We ran r2SCAN+D3(BJ) on CdI6Pb2 (P-31m, trigonal) ((0001)-plane biaxial strain: -2.25%) and found that its theoretical band gap is 2.58 eV.
When ordered W2CSi0.5Ge0.5 (P-6m2, hexagonal) is calculated with rSCAN, the volume is 13.0 Å³ per atom.